Compound & Case & Theory & Remark & Change in transition-state energy from the clean surface, with both energies relative to the gas [eV] \\
\hline
dissociation of adsorbed HCOOH into adsorbed COOH and H on Ru(10$\bar{1}$5) with 1.8 preadsorbed ethylbenzene molecules per nm² & 1.69 nm² cell, PhEt: ethylbenzene & rev-vdW-DF2 & this method missed its lab check on clean surfaces' barriers; the clean surface was searched harder than the layer; the saddle is mainly another motion than the bond's breaking; the clean surface's cell may differ in width; the clean surface's value is doubtful & 0.01 \\
(CH$_{3}$)$_{3}$CNH$_{2}$* dissociation to CH$_{3}$C(CH$_{2}$)(CH$_{3}$)NH$_{2}$* and H* on the Rh(111) surface at a Cp precoverage of 1.9 nm⁻² & surface cell area 1.57 nm² & r2SCAN+rVV10//rev-vdW-DF2 & the same calculation in rev-vdW-DF2 missed its lab check on clean surfaces' barriers; the slab's lower magnetic state isn't used; the clean surface's cell may differ in width & 0.36 \\
reaction Ir(MeCp)(cod)* → Ir(cyclo[CCH2CH2CHCHCH2CH2CH])(MeCp)* + H* on Ir(111) precovered with 3.7 N per nm² & 1.61 nm² cell, cod: 1,5-cyclooctadiene & r2SCAN+rVV10//rev-vdW-DF2 & the same calculation in rev-vdW-DF2 missed its lab check on clean surfaces' barriers; the clean surface's cell may differ in width; the clean surface's value is doubtful & 0.48 \\
Si$_{2}$Cl$_{6}$* → SiCl$_{2}$SiCl$_{3}$* + Cl* on the Si-terminated CoSi$_{2}$(111) surface with 0.7 iPr-DAD/nm² preadsorbed & 1.49 nm² cell, iPr-dad: 1,4-diisopropyl-1,4-diazabutadiene & rev-vdW-DF2 & this method missed its lab check on clean surfaces' barriers; the clean surface's cell may differ in width & -0.17 \\